Simulation summary

DFT (r2SCAN) predicts that P substituting for Al at the coincidence interface of IrAl(110) with O-terminated α-quartz SiO2(0001) (substituting for Al 1.7 Å from the interface plane, one solute atom per 1.27 nm², matched at 10:6 surface cells, rotated by 0°, SiO2 strained by 1.4% and -0.6%) (remark: not checked against measurements; an idealized interface, with no sites tried inside the SiO2; the partner has distorted; the host has moments that may be an artifact) has a ΔE_seg from a substitutional site in bulk IrAl (negative = attractive) of -2.26 eV.

DFT (PBEsol) predicts that substitutional W on the Ir site at the Σ3 (112)[1-10] symmetric tilt grain boundary of CsCl-type IrAl (0.88 nm² per solute atom) (remark: not checked against measurements) has a solute segregation energy to the energetically preferred site from a substitutional site in bulk IrAl (negative if bound) of -0.14 eV.